DFT results

Ru3V/amorphous SiO2
functional: r²SCAN with HSE06 band edges
remark: a learned potential made the glass; doubtful
Schottky barrier to the valence band: 4.942 eV

interface between Re2P and SiGe (110)
functional: r²SCAN
interfacial energy σ: 1.23 J/m^2

cubic ZrN (100) covered by cubic LaAlO3 (110)
functional: r²SCAN+rVV10
remark: carriers leaked into the film; this method missed its lab check
film k-value (static, out-of-plane): 29.7

ML PbI2/NbN (100) interface
functional: r²SCAN+rVV10 with HSE06 band edges
remark: the sheet didn't stay whole; this method failed a lab check: a barrier's change between two contacts, against spectra
Schottky barrier to the valence band: 2.38 eV

P31c Si3N4(10-10) on F-43m AlAs(110)
functional: r²SCAN+rVV10 with HSE06 band edges
valence band offset (Si3N4 relative to AlAs): -2.13 eV
conduction band offset (Si3N4 relative to AlAs): 2.04 eV

crystalline Os3Ta/amorphous HfO2, interfacial oxygen 2 nm⁻²
functional: r²SCAN
remark: a learned potential made the glass; this method failed its lab check
effective work function: 4.657 eV

F-43m GaP(100) on Pm-3m PbTiO3(100)
functional: r²SCAN+rVV10
work of separation W_sep: 1.34 J/m^2
smallest cross-interface atomic separation: 1.87 angstrom
interface dipole (ID): 0.55 eV

tetragonal LuVO4 (100) covered by tetragonal TlInTe2 (110)
functional: r²SCAN+rVV10
work of separation W_sep: 0.34 J/m^2
smallest cross-interface atomic separation: 2.78 angstrom
interface dipole (ID): -0.32 eV

interface between Ir and β-Ga2O3 (100)
functional: r²SCAN with HSE06 band edges
remark: this method failed its lab check
Schottky barrier to the conduction band: 0.61 eV
Schottky barrier to the valence band: 3.57 eV
measured: Ir on Ga2O3 (β): Schottky barrier for electrons 1.29 eV (n-type, e-beam evaporated contact, ideality factor 1.45, I-V)

tetragonal AlInP2 (100) [zincblende (110)]/orthorhombic CsCuO (110) stack
functional: r²SCAN+rVV10 with HSE06 band edges
valence band offset (AlInP2 relative to CsCuO): -0.85 eV
conduction band offset (AlInP2 relative to CsCuO): -0.85 eV

interface between TaNi3 and Si (001)
functional: r²SCAN
interfacial energy σ: 0.02 J/m^2

tetragonal InGaP2 (100) [zincblende (110)]/tetragonal CuInSe2 (110) stack
functional: r²SCAN+rVV10
remark: not checked against measurements
valence band offset (InGaP2 relative to CuInSe2): -0.47 eV
conduction band offset (InGaP2 relative to CuInSe2): 0.90 eV

Se_Si at the TiSi(101)/Si(001) interface, 1.69×10¹⁴ cm⁻²
functional: HSE06
remark: a nearly equal site gives another shift; an idealized interface; the same calculation in r2SCAN failed its lab check
total energy with the impurity replacing Si in the interior of Si minus that with it at the main interface site: 1.59 eV
ΔE (substituting for Si in Si atomic layer 3, relative to the main interface site): 0.75 eV
relative energy (Si site in the 2nd Si atomic layer vs. main interface site): 0.13 eV
energy with respect to the main interfacial site when replacing silicon in the first atomic layer of TiSi: 0.00 eV
ΔE (substituting for Si in bulk TiSi, relative to the main interface site): 0.70 eV

Zr3Ta/amorphous ZrO2
functional: r²SCAN
remark: a learned potential made the glass; this method failed a lab check: effective work function on HfO₂
effective work function: 3.712 eV

β-MoTe2 (001) covered by β-Mn-type Mo3Al2C (110)
functional: r²SCAN+rVV10
work of separation W_sep: 1.18 J/m^2
smallest cross-interface atomic separation: 2.57 angstrom
work function of Mo3Al2C minus that of MoTe2: -0.50 eV

R-3m KHoS2(0001) on Pmn21 Ag3PS4(100)
functional: r²SCAN+rVV10 with HSE06 band edges
remark: 4f levels left out
valence band offset (KHoS2 relative to Ag3PS4): 0.65 eV
conduction band offset (KHoS2 relative to Ag3PS4): 1.54 eV

cubic CdS (110)/tetragonal InGaP2 (100) [zincblende (110)] stack, coincidence cell 3
functional: r²SCAN+rVV10 with HSE06 band edges
remark: this method missed its lab check
valence band offset (CdS relative to InGaP2): -1.15 eV
conduction band offset (CdS relative to InGaP2): -0.82 eV

zircon-type TaBO4 (110) covered by TiSi2 (001) [Cmcm]
functional: r²SCAN+rVV10
remark: this method failed a lab check: work of separation
work of separation W_sep: 1.33 J/m^2

P213 PtAl(100) on Fm-3m RbI(100)
functional: r²SCAN+rVV10 with HSE06 band edges
remark: this method failed a lab check: a barrier's change between two metals on one substrate
Schottky barrier to the conduction band: 1.92 eV
Schottky barrier to the valence band: 2.69 eV

orthorhombic Ca2Sn (100) covered by orthorhombic TiSi (210)
functional: r²SCAN+rVV10
remark: this method failed a lab check: work of separation
work of separation W_sep: 1.29 J/m^2

KTaO3/Ba0.5Sr0.5TiO3 heterojunction, (001) orientation, at the in-plane lattice constant of NaTaO3
functional: a dielectric-dependent hybrid+SOC
remark: this method failed a lab check: barrier for electrons
conduction band offset (Ba0.5Sr0.5TiO3 relative to KTaO3): 0.014 eV

cubic pyrochlore Ca2Ta2O7 (100) covered by tetragonal Zr3GeO8 (001)
functional: r²SCAN+rVV10
smallest cross-interface atomic separation: 2.00 angstrom
interface dipole (ID): -0.96 eV

ML ZrS2/Ir (100) interface
functional: r²SCAN+rVV10 with HSE06 band edges
remark: the sheet didn't stay whole; this method failed a lab check: a barrier's change between two contacts, against spectra
Schottky barrier to the conduction band: 0.744 eV
Schottky barrier to the valence band: 1.242 eV

TiAl (101) on a NbC (001) substrate
functional: r²SCAN+rVV10
remark: this method failed its lab check
work of separation W_sep: 2.83 J/m^2
work of adhesion (capped at twice the metal surface energy): 2.83 J/m^2
wetting angle θ: 68 degrees

cubic MgRh2O4 (100) covered by cubic NiMnSb (100)
functional: r²SCAN+rVV10
smallest cross-interface atomic separation: 1.94 angstrom
interface dipole (ID): -0.82 eV

Ir (001) on a Li3PO4 (010) substrate
functional: r²SCAN+rVV10
remark: this method failed a lab check: a work of adhesion's change between two substrates
work of separation W_sep: 1.04 J/m^2
work of adhesion (capped at twice the metal surface energy): 1.04 J/m^2
wetting angle θ: 135 degrees

Ta (110) on a β-gallia-type Al2O3 (100) substrate
functional: r²SCAN+rVV10
interfacial spacing d: 2.43 angstrom

P41212 TeO2(101) on P63/mmc Co(10-11)
functional: r²SCAN+rVV10
remark: this method missed its lab check
film k-value (static, out-of-plane): 22.2

P-6m2 MoP(10-10) on Fmmm Rb2P3(111)
functional: r²SCAN+rVV10
smallest cross-interface atomic separation: 2.70 angstrom
interface dipole (ID): 2.91 eV

interface between Gd3Si5 and InGaAs2 (001)
functional: r²SCAN with HSE06 band edges
remark: this method failed a lab check: a barrier's change between two contacts on one III–V crystal; this method failed a lab check: a barrier's change between two nitrides or other such compounds on Si or Ge; 4f levels left out
Schottky barrier to the conduction band: -0.06 eV
Schottky barrier to the valence band: 0.58 eV

P63/mmc Hf(0001) on P63/mmc Na3As(0001)
functional: r²SCAN+rVV10 with HSE06 band edges
remark: this method failed a lab check: a barrier's change between two metals on one substrate
Schottky barrier to the conduction band: -0.27 eV
Schottky barrier to the valence band: 0.99 eV

S impurity on the N site at the interface between HfN(111) and GaN(0001), 2.85×10¹⁴ cm⁻²
functional: r²SCAN
remark: a lone dopant may differ; an idealized interface; this method failed its lab check on Si and Ge
ΔE (substituting for N in bulk GaN, relative to the main interface site): 0.90 eV
ΔE (replacing N in GaN atomic layer 6, with respect to the main interface site): 0.71 eV
total energy with the impurity replacing N in the fourth atomic layer of GaN minus that with it at the main interface site: 0.49 eV
E_rel (N site, GaN atomic layer 2, main interface site = 0): 0.04 eV
energy with respect to the main interfacial site when replacing nitrogen in the first atomic layer of HfN: 0.00 eV
ΔE (substituting for N in bulk HfN, relative to the main interface site): 1.10 eV